DFT results

FeCoSn4 (I422)
functional: BLYP
remark: doubtful: it includes the strain energy of another functional's geometry
alloy formation enthalpy from the I4/mcm parent compounds FeSn2 and CoSn2: 9.454 meV per atom

Mg2ScAu (P4mm)
functional: SCAN+rVV10
remark: doubtful: it includes the strain energy of another functional's geometry
enthalpy of formation: -0.53 eV/atom